Simulation summary

compound, space group, functional, formation energy [eV atom⁻¹]
monoclinic Zn(HSeO3)2, "P21/c, #14", r2SCAN, -1.03
monoclinic Na2PbPuSe4, "P2/m, #10", r2SCAN+rVV10, -1.31
C7H12Ag3N3O6S, P-1, r2SCAN+rVV10, -0.47
monoclinic Ni8AlB2, "C2/m, #12", r2SCAN, -0.25